Simulation summary

r2SCAN meta-GGA run on Sc5As4S (space group I4/m) finished: imaginary part of the interband dielectric function at 0.5 eV = 1.9, imaginary part of the interband dielectric function at 0.75 eV = 1.1, imaginary part of the interband dielectric function at 1 eV = 2.7, imaginary part of the interband dielectric function at 1.25 eV = 6.1, imaginary part of the interband dielectric function at 1.5 eV = 8.6, imaginary part of the interband dielectric function at 2 eV = 10
r2SCAN meta-GGA run on Sr2RuRhSi2 (space group P-4m2) finished: imaginary part of the interband dielectric function at 3 eV = 7.4, imaginary part of the interband dielectric function at 5 eV = 4.5